First-principles data

r2SCAN meta-GGA gives MgTiIrZn (F-43m) an electron-phonon coupling constant λ of 0.521 and an electrons' mean free path at 300 K of 3.082 nm. DFT (PBEsol) predicts that NbPt (Pmma) has an electron-phonon coupling constant λ of 0.412 and an electrons' mean free path at 300 K of 6.508 nm.